Simulation summary

Calculations on a substitutional phosphorus impurity at the oxygen site in β-Ga2O3 (at the O site with 3 Ga neighbors (average distance 1.91 Å), spin moment 0 μB in the +1 charge state and 1 μB in the 0 charge state, with the +1 charge state in a metastable structure) with hybrid DFT (HSE06) (remark: a lower electronic state was found; one charge is never the lowest (negative U); one vibration describes it poorly; the host also self-traps holes; such values missed their lab check) yield an emission linewidth at 0 K for hole capture by the 0 charge state of 0.39 eV.